Simulation summary

| Formula | Space group | Functional | Lowest optical phonon at the zone centre (negative if imaginary) [cm⁻¹] |
|---|---|---|---|
| Zn3SSeTe | P3m1 | PET-OMat-S (machine-learned potential) | 40.98 |